{"compound": "alumina", "space_group": "R-3c", "system": "mode I cleavage on (10-10), corundum lattice, split between atomic layers spaced by 1.15 Å, exposing oxygen on each side", "method": "HSE06 on r2SCAN geometries", "remark": "not checked against measurements; may depend on the slab's thickness", "work of cleavage into two relaxed (1×1) surfaces [J/m^2]": 4.57}
{"compound": "AlH(CH3)2Br* + TiBr3* ⟶ Al(CH3)2Br* + TiHBr3* step at the Al-terminated γ-TiAl (110) slab", "method": "rev-vdW-DF2", "remark": "this method puts whole depositions too far uphill; a bond is so stretched that an adsorbate may be little more than its pieces", "ΔE_rxn (species adsorbed separately) [eV]": -0.43}
{"compound": "(201) nickel monosilicide surface", "space_group": "Pnma", "system": "outer planes as cut: Ni/Si/Ni/Ni at depths of 0.0/0.2/0.3/1.1 Å, axes: 5.2 × 3.4 × 5.6 Å", "experimental value": "NiSi (Pnma): work function = 4.82 eV", "method": "r2SCAN+rVV10//rev-vdW-DF2", "remark": "not checked against measurements", "work function φ [eV]": 4.75}
{"compound": "gas-phase reaction ZnH(NH2) → ZnH + NH2", "method": "ωB97M(2)//PBE0-D3(BJ)", "remark": "not checked against measurements", "DH_298 (bond dissociation enthalpy) [kJ mol⁻¹]": 364.3}
{"compound": "superlattice extrinsic stacking fault on (1 1 1) with displacement vector 1/3[-1 -1 2] on each of two planes in L12 Al3Lu", "method": "LAK + Landauer transport", "remark": "the same calculation in r2SCAN missed its lab check on pure metals' clean boundaries", "areal resistance [fΩ m²]": 0.811, "mean electron reflectance [%]": 30.4, "Landauer conductance per unit cross-sectional area [×10¹⁵ S/m²]": 0.3752}
{"compound": "clean molybdenum (110) surface", "system": "reaction MoO2Cl2 → MoO2Cl* + Cl* at a full inhibitor layer of 1,3-dimethylimidazol-2-ylidene (bound by IMe → C5H7N2* + ½ H2; 2.6 per nm²), less one molecule per cell,, 10 Pa gas pressure, 1.54 nm² cell", "method": "transition-state theory on rev-vdW-DF2//r2SCAN+rVV10", "remark": "not checked against measurements; a structure isn't fully relaxed; from a constrained structure, not a true saddle; its electronic state is in doubt; the product can fall back, so it assumes a further step that takes 1 s; with estimated vibrations", "log10 of the net rate per site in s⁻¹ at 250 °C, for this reaction in the absence of competing ones": -6.0, "log10 of the net rate per site in s⁻¹ at 400 °C, for this reaction in the absence of competing ones": -4.7, "log10 of the net rate per site in s⁻¹ at 550 °C, for this reaction in the absence of competing ones": -3.8}
{"compound": "rutile germanium dioxide", "system": "Ti_Ge", "method": "r2SCAN", "Q_Bader(Ti), q = 0 [e]": 2.40}
{"compound": "InGaZnO4 with an amorphous structure", "system": "Zn atom (bonded to 4 O; 2.67 Å from the defect) at an O vacancy (charge +2; the missing O was bonded to 1 Ga and 3 Zn; nearest metals Zn at 2.1 Å, Zn at 2.6 Å, Zn at 2.7 Å, Ga at 2.9 Å and In at 3.5 Å)", "method": "r2SCAN", "remark": "such values missed their lab check; a learned potential made the glass", "C_Q(⁶⁷Zn) [MHz]": -20.8, "quadrupolar asymmetry parameter ηQ": 0.70}
{"compound": "4H-SiC", "space_group": "P63mc", "system": "Rh on C's site, 4H polytype, quasi-cubic (k) C site, charge +1, no free-carrier scattering, 1e20 defects/cm³, averaged over directions", "method": "PBEsol (partly with r2SCAN force constants) + T-matrix and Boltzmann transport", "remark": "the same calculation in r2SCAN missed its lab check on dopants that give free carriers; the defect's scattering is probably a little low; from a small supercell, whose images affect the defect strongly", "lattice thermal conductivity κL at 200 K [W/m-K]": 176, "lattice thermal conductivity κL at 400 K [W/m-K]": 99.1, "lattice thermal conductivity κL at 600 K [W/m-K]": 73.0}
{"compound": "reaction in water in which HO2⁻ oxidizes the Si-H bond of Si(GeH3)2(OH)-H (a molecular model of SiGe)", "system": "with 3 extra water molecules treated explicitly, 1 mol L⁻¹ etchant, oxidation via a multistep mechanism", "method": "ωB97M-V/SMD//B3LYP-D4", "remark": "this method missed its lab check; probably too high, as this functional overestimates saddles with a long O-O bond", "electronic energy of the second transition state relative to the separated reactants (H-O forms, Si-H breaks, O-O breaks and H transfer) [kJ/mol]": -5.9}
{"compound": "polar orthorhombic (Pca21) Hf0.5Zr0.5O2 with Y on 6.25% of the cation sites, Ti on 3.12% of the cation sites and compensating vacancies on 1.56% of the O sites", "system": "stress-free, one quasi-random Zr15Hf14Y2TiO63 cell, single domain, axis 1 the long one and 3 along the polarization as counted from fluorite", "method": "r2SCAN", "remark": "not checked against measurements", "piezoelectric stress coefficient e33 [C m⁻²]": -1.25, "piezoelectric stress coefficient e31 [C m⁻²]": -2.02, "piezoelectric stress coefficient e32 [C m⁻²]": -1.63, "piezoelectric stress coefficient e15 [C m⁻²]": -0.24, "piezoelectric stress coefficient e24 [C m⁻²]": 0.71}
{"compound": "the gas-phase protolysis Nb(CH3)3Cl2 + HCl → Nb(CH3)2Cl3 + CH4", "method": "transition-state theory with Eckart tunneling on CCSD(T)//ωB97X-D3(BJ)", "remark": "the same calculation in ωB97M-V missed its lab check on rates; its basis overbinds saddles with such heavy atoms, so the barrier is probably too low", "log10 of the bimolecular rate constant in cm³/(molecule·s) at 100 °C (high-pressure limit)": -19.1, "log10 of the bimolecular rate constant in cm³/(molecule·s) at 200 °C (high-pressure limit)": -17.9, "log10 of the bimolecular rate constant in cm³/(molecule·s) at 300 °C (high-pressure limit)": -17.0, "log10 of the bimolecular rate constant in cm³/(molecule·s) at 400 °C (high-pressure limit)": -16.4}
{"compound": "rutile TiO2 with 2 Al for Ti and 1 O vacancy in 16 formula units", "system": "lowest arrangement found, (110) film at +1% biaxial strain, space group Cm, the ideal rutile cell's axes a ≤ b", "method": "PBEsol", "remark": "not checked against measurements; the rutile cell can't hold a distortion that may lower it; for one orientation of the dopants; the cell is polar, so this may be a frozen ferroelectric's response; undoped rutile TiO2 comes out much too soft; includes local shifts around the defects", "P_ionic from formal oxidation states [μC/cm²]": 13.6}
{"compound": "the reactant complex of the gas-phase ligand exchange AlCl3 + Al(CH3)3 → Al(CH3)Cl2 + Al(CH3)2Cl", "system": "singlet", "method": "ωB97X-D3(BJ)", "entropy relative to the separated reactants at 298 K and 1 bar [J/(mol K)]": -147.5, "overall charge on the first reactant's atoms by Hirshfeld (stockholder) partitioning [e]": -0.32}
{"compound": "amorphous In–Sb mixed oxide, In:Sb = 5:1 in at.%", "method": "r2SCAN", "remark": "a learned potential made the glass; not checked against measurements", "share of linked metal-oxygen polyhedra that share a corner [%]": 70, "share of linked metal-oxygen polyhedra that share an edge [%]": 29, "share of linked metal-oxygen polyhedra that share a face [%]": 1}
{"compound": "gaseous SO2H2", "system": "name: dihydridodioxosulfur", "method": "binary-encounter-Bethe (BEB) theory on Hartree-Fock orbitals with an ωB97M-V threshold", "remark": "not checked against measurements", "maximum total electron-impact ionization cross section [Å²]": 5.83, "electron energy E_max at peak ionization cross section [eV]": 94}
{"compound": "N2H4* decomposition to 2 NH2* on the (0001) surface of ruthenium already carrying 1.9 cyclopentadienyl (Cp) groups per square nanometer", "system": "surface cell area 1.59 nm²", "method": "harmonic transition-state theory on r2SCAN+rVV10//rev-vdW-DF2", "remark": "the same calculation in rev-vdW-DF2 missed its lab check on clean surfaces' barriers; any barrier to entering the layer is left out", "log₁₀ of the reaction probability per gas-surface collision at 300 °C, without blocking by the layer": 0.0}
{"compound": "gaseous TeCl3", "system": "name: tellurium trichloride", "method": "ωB97M-V without VV10//ωB97X-D3(BJ)", "dipole moment [D]": 1.32}
{"compound": "single gas-phase pair of neutral P and Cr atoms", "system": "lowest state found, head-on (180° c.m. scattering), c.m. energies", "method": "scalar-relativistic ωB97M-V", "remark": "not checked against measurements", "classical turning point at 1000 eV [Å]": 0.4538, "classical turning point at 3000 eV [Å]": 0.2985}
{"compound": "gaseous SiCl2(OiPr)⁺", "system": "singlet, cation of: dichloro(isopropoxo)silicon", "method": "ωB97X-D3(BJ)", "zero-point energy [eV]": 2.827}
{"compound": "atomic H adsorbed on the clean TiN(100) surface", "system": "θ = 0.86 nm⁻²", "method": "r2SCAN+rVV10", "shortest adsorbate–surface H–Ti distance [Å]": 1.76}
{"compound": "boron arsenide", "space_group": "F-43m", "system": "Shockley partial with its Burgers vector at 30° to the dislocation line, Burgers vector 1/6⟨112⟩, line along ⟨110⟩, glide plane (111), core structure: shuffle set, without the glide set's core column, dipole array with cores 16 Å apart", "method": "dielectric-dependent r2SCAN hybrid on r2SCAN geometries", "remark": "the same calculation in HSE06 missed its lab check", "highest occupied level relative to the bulk VBM, over both cores (bulk band gap 1.9 eV) [eV]": 0.18, "lowest unoccupied level relative to the bulk VBM (over both cores, bulk band gap 1.9 eV) [eV]": 0.88}
{"compound": "gaseous SiI(NMe2)2", "system": "name: bis(dimethylamido)iodosilicon", "method": "ωB97X-D3(BJ)", "zero-point energy [eV]": 4.571}
{"compound": "tetragonal (P42/nmc) HfO2 with Mg on 3.12% of the cation sites and compensating vacancies on 1.56% of the O sites", "system": "clamped to the polar phase's (111) plane at +3% biaxial strain, in its own lowest orientation, one quasi-random Hf31MgO63 cell", "method": "r2SCAN+rVV10", "remark": "this method missed its lab check; the tetragonal cell is distorted, and is tetragonal only on average", "direction-averaged clamped-strain static permittivity": 36.4, "clamped static out-of-plane κ for a fourfold axis about 55° to the film normal": 23.5, "minimum principal static dielectric constant (clamped, constant strain)": 17.2, "median principal value of the static relative permittivity tensor, constant strain": 24.9, "largest principal static dielectric constant at fixed strain": 67.2}